compound, space group, functional, result
K2Np2PuS6, C2/m, r2SCAN+rVV10, nearest neighbours (Pu–S) 2.73 Å; nearest neighbours (Np–S) 2.77 Å; nearest neighbours (K–S) 3.21 Å
AmAs2Li3, P-3m1, r²SCAN, nearest neighbours (Li–As) 2.57 Å; nearest neighbours (Li–Li) 2.67 Å; nearest neighbours (Am–As) 3.03 Å
Ag2Mg8Pd, C2/m, r²SCAN, nearest neighbours (Mg–Pd) 2.68 Å; nearest neighbours (Mg–Ag) 2.79 Å
ordered Ba3SI1.5Br0.5, C2/m, r2SCAN+rVV10, nearest neighbours (Ba–S) 3.11 Å; nearest neighbours (Ba–Br) 3.25 Å; nearest neighbours (Ba–I) 3.46 Å
Al2MgO6Te, C2/c, r²SCAN, nearest neighbours (Al–O) 1.73 Å; nearest neighbours (Te–O) 1.99 Å; nearest neighbours (Mg–O) 2.01 Å
IrNi6W, Fmmm, r²SCAN, nearest neighbours (Ni–Ni) 2.46 Å; nearest neighbours (W–Ni) 2.50 Å; nearest neighbours (Ni–Ir) 2.53 Å
Ca2Co17, R-3m, r²SCAN, nearest neighbours (Co–Co) 2.30 Å; nearest neighbours (Ca–Co) 2.98 Å
HfInPdZn, F-43m, r²SCAN, nearest neighbours (Hf–Pd) 2.83 Å; nearest neighbours (Hf–Zn) 2.83 Å; nearest neighbours (Pd–In) 2.83 Å
Mn3Nb2Ru, P6_3/mmc, r²SCAN, nearest neighbours (Mn–Mn) 2.43 Å; nearest neighbours (Mn–Ru) 2.53 Å; nearest neighbours (Nb–Mn) 2.92 Å
CaCo4Ga2La2, C2/m, r²SCAN, nearest neighbours (Co–Co) 2.37 Å; nearest neighbours (Co–Ga) 2.43 Å; nearest neighbours (Ca–Co) 2.78 Å; nearest neighbours (La–Co) 3.00 Å
Rb2Te4UY, P2/m, r2SCAN+rVV10, nearest neighbours (Y–Te) 3.11 Å; nearest neighbours (U–Te) 3.18 Å; nearest neighbours (Rb–Te) 3.60 Å
SbTe3Y4, I4/mmm, r2SCAN+rVV10, nearest neighbours (Y–Sb) 3.00 Å; nearest neighbours (Y–Te) 3.07 Å
La3Pd4Zn4, Immm, r²SCAN, nearest neighbours (Pd–Zn) 2.60 Å; nearest neighbours (La–Pd) 3.05 Å
Ba6N3Se, P2_1/m, r2SCAN+rVV10, nearest neighbours (Ba–N) 2.49 Å; nearest neighbours (Ba–Se) 3.31 Å
CdCsH4K, Cmcm, r²SCAN, nearest neighbours (Cd–H) 1.82 Å; nearest neighbours (K–H) 2.72 Å; nearest neighbours (Cs–H) 3.02 Å
CuGe3La2, Fmmm, r²SCAN, nearest neighbours (Cu–Ge) 2.34 Å; nearest neighbours (La–Ge) 3.26 Å
C5Ca4Ni2Rh, C2/m, r²SCAN, nearest neighbours (C–C) 1.29 Å; nearest neighbours (Ni–C) 1.79 Å; nearest neighbours (Rh–C) 1.96 Å; nearest neighbours (Ca–C) 2.52 Å
ZnNiP2O7, P-1, r2SCAN+U, nearest neighbours (P–O) 1.50 Å; nearest neighbours (Ni–O) 1.98 Å; nearest neighbours (Zn–O) 2.00 Å
Y2RuGaC, P4/mmm, r²SCAN, nearest neighbours (Ru–C) 1.94 Å; nearest neighbours (Y–C) 2.47 Å; nearest neighbours (Y–Ga) 3.14 Å
LiGdW2O8 (lithium gadolinium tungstate), P2/c, r²SCAN, nearest neighbours (W–O) 1.77 Å; nearest neighbours (Li–O) 2.06 Å; nearest neighbours (Gd–O) 2.25 Å
ZrMn6Al6, Imm2, r²SCAN, nearest neighbours (Mn–Mn) 2.48 Å; nearest neighbours (Mn–Al) 2.57 Å; nearest neighbours (Zr–Al) 2.95 Å
GaGe3Pd4Sr2, P-4m2, r²SCAN, nearest neighbours (Pd–Ge) 2.53 Å; nearest neighbours (Pd–Ga) 2.56 Å; nearest neighbours (Sr–Pd) 3.33 Å
Al2BaNi2, P4/nmm, r²SCAN, nearest neighbours (Ni–Al) 2.34 Å; nearest neighbours (Ba–Ni) 3.39 Å
MgMn5O24P6Ti, P1, r2SCAN+U, nearest neighbours (P–O) 1.50 Å; nearest neighbours (Ti–O) 1.82 Å; nearest neighbours (Mn–O) 1.85 Å; nearest neighbours (Mg–O) 1.95 Å